{"compound": "beta-cristobalite silicon(IV) oxide", "space_group": "I4̄2d, No. 122", "system": "strained +1.2% in shear between [110] and [001]", "method": "r2SCANh", "theoretical band gap [eV]": 7.42, "observed": "unstrained SiO2 (phase not stated): band gap = 9.0 eV (indirect)"}
{"compound": "GaAl4As3Bi2", "space_group": "R3m", "system": "on the lattice of GaAl4As3Sb2", "method": "HSE06", "theoretical minimum direct energy gap [eV]": 0.439}